Simulation summary

α-cristobalite SiO2(101) with 4.9 single silanols per nm², band of the Si-O stretch of OH bonded to Si (mixed with the motion of the slab's own bonds; bend of OH bonded to Si; the lower in wavenumber of 2 such; one mode per cell) at the reacting site after the step O-HfI3* + H2S → O-HfI2(SH)* + HI (earlier: HfI4 binds at O-H and loses I as HI), 1.6 nm² cell by r2SCAN+rVV10 (remark: such values missed their lab check in r2SCAN+rVV10; the product may have lower forms) → harmonic frequency ω 947 1/cm, harmonic vibrational frequency upon H-to-D isotopic substitution 956 1/cm